When Ra2BiI [R-3m] (temperature: 300) is calculated with Boltzmann equation in PET-MAD, on a structure that the potential relaxed and DFT didn't, the mean relative phonon linewidth at 300 K (BTE, machine-learning potential) is 10.5 %.